Calculated properties

With r2SCAN, we obtain for F5 Ra1 Rh1 (Immm) a formation enthalpy of -2.8 eV atom⁻¹.